DFT results

formula & case & functional & shortest Zn-Ru distance [Å] & Bader charge of the Zn solute [e] & expansion normal to the boundary, relative to the clean one [Å] \\
\hline
Zn at the (21-31) twin boundary in hcp Ru & substituting for Ru, 3.21 solute atoms per nm² & r2SCAN & 2.63 & 0.31 & 0.05 \\